Calculated properties

DFT-r2SCAN predicts that the (11-20) surface plane of Li2CaAg2As2 in R-3m (t_film = 11.0 Å) has an ionization energy of 4.32 eV.
DFT-HSE06 predicts that Ge3N4 in P31c has a computed widest gap near the Fermi level of 3.807 eV and a computed gap between filled and empty levels of 3.807 eV.
PET-OMAD-S (machine-learned potential) predicts that V_Ti^0 (12-fold site) in Ti3AlB4 in Pmmm (32-atom supercell, referenced to the pure elements) has a formation energy of 5.67 eV.
DFT-r2SCAN gives MoPt2Ge3 in Pmc21 a density of states within about 0.4 eV of the Fermi level of 0.233 states/eV per atom.
WC predicts that the (0001) surface plane of CrAl3 in P63/mmc (t_film = 6.8 Å) has a work function of 4.28 eV.
PET-OMat-S (machine-learned potential) gives a neutral Na vacancy in NaIn2GaI4 in P2/m (32-atom cell, from the pure elements) a formation energy of 1.93 eV.
DFT-HSE06 predicts that VPt4Pd2 in C2/m has a density of states within about 0.4 eV of the Fermi level of 0.682 states/eV per atom.
r2SCAN+SOC gives the (1 1 0) surface plane of La8AgCu2 in C2/m (t_film = 14.8 Å) a work function of 2.66 eV.
DFT-PBEsol predicts that Na_Ca in CaGa4 in I4/mmm (1 of 9 replaced) has a substitution energy of 1.24 eV.
DD-RSH-CAM predicts that Cs4Cu2SbBi in Amm2 has a computed widest gap near the Fermi level of 1.932 eV and a computed gap between filled and empty levels of 1.932 eV.
DFT-HSE06 gives a (10-10) thin film of ScAuSn (~8 Å thick, indexed on the ordered crystal's axes, outermost Au replaced by Ag) a work function of 4.32 eV.
N12 predicts that Ti_Zr in Zr2MoFe3 in R-3m (1 of 12 replaced) (remark: doubtful: it includes the strain energy of another functional's geometry) has a substitution energy of 0.14 eV.
DFT-HSE06 gives Pt_Pd in ScPdNiSi3 in C2/m (1 of 8 replaced) a density of states within about 0.4 eV of the Fermi level of 0.287 states/eV per atom.
MACE-MPA-0 (machine-learned potential) gives V3W5 in P4/mmm a volume of 15.1 Å³ per atom.
DFT-PBEsol gives V_Au^0 in AgAuAl2O4 in P-6m2 (32-atom supercell, referenced to the pure elements) a formation energy of 0.29 eV.
DFT-r2SCAN predicts that Co_Au in TiAu4 in C2/m (1 of 24 replaced) has a substitution energy of 0.48 eV.
DFT-PBEsol predicts that the (11-20) surface plane of Nb4ZnSnC2 in P-6m2 (t_film = 4.8 Å) has a density of states within about 0.2 eV of the Fermi level of 0.576 states/eV per atom.
DFT-PBEsol gives Sr3PbBa2B2N6 in I4mm a volume of 18.5 Å³ per atom.
PET-OMAD-S (machine-learned potential) gives the (0 0 1) surface plane of Ca3Au4Ge2 in C2/m (t_film = 15.9 Å) a surface energy of 0.58 J/m².
rev-vdW-DF2 predicts that a 2D form of α-tin monoxide in P4/nmm (1 monolayer) has an electron affinity of 2.57 eV. In the lab, SnO (P4/nmm) shows an electron affinity of 3.8 eV (printed film about 4 nm thick, UPS).
BEEF-vdW gives Sr_Ca in Ca2RuIr3Si4 in P-4m2 (1 of 8 replaced) (remark: doubtful: it includes the strain energy of another functional's geometry) a substitution energy of 0.34 eV.
MACE-MPA-0 (machine-learned potential) gives TaNbMo2P4 in P3m1 an elastic constant C44 of 158.5 GPa and a Poisson's ratio (Hill average) of 0.252.
DFT-PBEsol gives a neutral Ti vacancy in Ti6CN in P-31c (48-atom cell, from the pure elements) a formation energy of 3.92 eV.
DFT-r2SCAN predicts that a neutral Sb interstitial in Ti6CSb2 in P-62m (27-atom cell) has a density of states within about 0.4 eV of the Fermi level of 0.672 states/eV per atom.